compound; symmetry; method; onset of direct absorption at 1 per μm [eV]; calculated onset above band gap [eV]; onset of direct absorption at 10 per μm [eV]; direct absorption at 589 nm [per μm]; efficiency of an ideal solar cell 0.5 μm thick by direct absorption [%]
RaSr5O6; C2/m; r2SCAN shifted to the HSE06 gap; 4.45; 0.15; 5.22; 0.00; 0.0